Simulation summary

monoclinic ZrO2 (P21/c) alloyed with Ca and Nb at 6.25% and 12.5% of the metal sites, respectively, unstressed, disorder represented by a single Zr26Nb4Ca2O64 quasirandom cell
functional: r²SCAN+rVV10
remark: not checked against measurements
Hill bulk modulus: 164 GPa
Hill shear modulus: 91 GPa

Hf0.5Zr0.5O2 (polar orthorhombic, No. 29) doped with Sc on 3.12% of cation sites and F on 1.56% of anion sites, unstressed, disorder represented by a single Zr16Hf15ScO63F quasirandom cell
functional: r²SCAN+rVV10
remark: not checked against measurements
Hill bulk modulus: 219 GPa
Hill shear modulus: 114 GPa

polar orthorhombic (Pca21) Hf0.75Zr0.25O2 with Al on 6.25% of the cation sites and compensating vacancies on 1.56% of the O sites, stress-free, one quasi-random Hf23Zr7Al2O63 cell
functional: LDA
remark: not checked against measurements
Hill bulk modulus: 217 GPa
Hill shear modulus: 95 GPa

polar Pca2₁ phase of HfO2 with 3.12 cat.% Ca and 6.25 cat.% Ta, unstressed, disorder represented by a single Hf29Ta2CaO64 quasirandom cell
functional: PBEsol
remark: not checked against measurements
Hill bulk modulus: 215 GPa
Hill shear modulus: 111 GPa

monoclinic Hf0.5Zr0.5O2 (P21/c) alloyed with Al and V at 9.38% and 9.38% of the metal sites, respectively, unstressed, disorder represented by a single Hf13Zr13Al3V3O64 quasirandom cell
functional: r²SCAN+rVV10
remark: not checked against measurements
Hill bulk modulus: 195 GPa
Hill shear modulus: 83 GPa

Si/Sn co-doped tetragonal ZrO2 (P42/nmc) with 3.12% Si and 3.12% Sn on the cation sites, unstressed, disorder represented by a single Zr30SiSnO64 quasirandom cell
functional: r²SCAN+rVV10
remark: not checked against measurements
Hill bulk modulus: 177 GPa
Hill shear modulus: 48 GPa

holmium-doped ZrO2 in the polar Pca2_1 phase, Ho on 18.8% of cation sites with compensating V_O on 4.69% of O sites, unstressed, disorder represented by a single Zr26Ho6O61 quasirandom cell
functional: r2SCAN
remark: not checked against measurements; the polar phase is strongly distorted; a more distorted form of the stress-free polar phase is lower
Hill bulk modulus: 190 GPa
Hill shear modulus: 80 GPa

ZrO2 (polar orthorhombic, No. 29) doped with Sc on 3.12% of cation sites and H on 1.56% of anion sites, unstressed, disorder represented by a single Zr31ScO63H quasirandom cell
functional: r²SCAN+rVV10
remark: not checked against measurements
Hill bulk modulus: 210 GPa
Hill shear modulus: 108 GPa

polar Pca2₁ phase of Hf0.5Zr0.5O2 with 12.5 cat.% La and 6.25 cat.% Mo, unstressed, disorder represented by a single Hf13Zr13La4Mo2O64 quasirandom cell
functional: PBEsol
remark: not checked against measurements; uncertain, as one strain is very soft
Hill bulk modulus: 172 GPa
Hill shear modulus: 77 GPa

Hf0.75Zr0.25O2:Ge (Pca2₁, Ge on 6.25% of cation sites), unstressed, disorder represented by a single Hf23Zr7Ge2O64 quasirandom cell
functional: LDA
remark: not checked against measurements; uncertain, as one strain is very soft
Hill bulk modulus: 215 GPa
Hill shear modulus: 106 GPa

P21/c ZrO2 with C substituting on 1.56% of anion sites, charge-balanced by O vacancies at 1.56% site concentration, no applied stress or strain, modeled with a Zr32CO62 cell
functional: r²SCAN+rVV10
remark: not checked against measurements
Hill bulk modulus: 191 GPa
Hill shear modulus: 91 GPa

silver-doped Hf0.5Zr0.5O2 in the polar Pca2_1 phase, Ag on 6.25% of cation sites with compensating V_O on 4.69% of O sites, unstressed, disorder represented by a single Hf15Zr15Ag2O61 quasirandom cell
functional: HSE06
remark: not checked against measurements
Hill bulk modulus: 187 GPa
Hill shear modulus: 81 GPa

polar orthorhombic (Pca21) Hf0.5Zr0.5O2 with Tb on 6.25% of the cation sites and compensating vacancies on 1.56% of the O sites, stress-free, one quasi-random Hf15Zr15Tb2O63 cell
functional: LDA
remark: not checked against measurements
Hill bulk modulus: 223 GPa
Hill shear modulus: 105 GPa

tetragonal P42/nmc HfO2 with Gd substituting 12.5% of the cation sites and F substituting 6.25% of the anion sites, unstressed, disorder represented by a single Hf28Gd4O60F4 quasirandom cell
functional: r²SCAN+rVV10
remark: not checked against measurements; the tetragonal cell is distorted, and is tetragonal only on average
Hill bulk modulus: 202 GPa
Hill shear modulus: 66 GPa

polar orthorhombic (Pca21) ZrO2 with Y on 6.25% of the cation sites and Mo on 3.12% of the cation sites, stress-free, one quasi-random Zr29Y2MoO64 cell
functional: PBEsol
remark: not checked against measurements
Hill bulk modulus: 193 GPa
Hill shear modulus: 98 GPa

polar Pca2₁ phase of HfO2 with 3.12 cat.% Sc and 3.12 cat.% V, unstressed, disorder represented by a single Hf30ScVO64 quasirandom cell
functional: PBEsol
remark: not checked against measurements
Hill bulk modulus: 197 GPa
Hill shear modulus: 104 GPa